{"formula": "orthorhombic Gd2Cu2Tl", "sg": "Cmmm", "xc": "r²SCAN", "magnetic moment per atom [μB/atom]": 3.0}
{"formula": "MgZn3Se4", "sg": "I-42m", "xc": "HSEsol", "magnetic moment per atom [μB/atom]": 0.0}
{"formula": "orthorhombic Y3PtO", "sg": "Cmcm", "xc": "r2SCAN+rVV10", "remark": "the magnetic order is undecided", "magnetic moment per atom [μB/atom]": 0.0}
{"formula": "tetragonal lithium monosilicide (LiSi)", "sg": "I4_1/a", "xc": "r²SCAN", "magnetic moment per atom [μB/atom]": 0.0}
{"formula": "CaPdF4", "sg": "I4/mcm", "xc": "PBE0", "magnetic moment per atom [μB/atom]": 0.0}
{"formula": "orthorhombic ThHf4N6", "sg": "Cmcm", "xc": "r²SCAN", "magnetic moment per atom [μB/atom]": 0.0}
{"formula": "Ba3Sm2WO9", "sg": "Immm", "xc": "r²SCAN", "remark": "4f moments left out", "magnetic moment per atom [μB/atom]": 0.0}
{"formula": "orthorhombic Ni7UO2(BO4)2(BO3)2", "sg": "Pnnm", "xc": "r2SCAN+U", "remark": "the magnetic order is undecided", "magnetic moment per atom [μB/atom]": 0.0}
{"formula": "YIrGa3", "sg": "Pm-3m", "xc": "r²SCAN", "magnetic moment per atom [μB/atom]": 0.0}
{"formula": "monoclinic Sr3IrO6", "sg": "P2_1/c", "xc": "r2SCAN+rVV10", "magnetic moment per atom [μB/atom]": 0.0}
{"formula": "inverse trirutile Cr2TeO6", "xc": "r2SCAN+U", "magnetic moment per atom [μB/atom]": 0.0}
{"formula": "cubic strontium fluoride", "sg": "Fm-3m", "xc": "r2SCAN0", "magnetic moment per atom [μB/atom]": 0.0}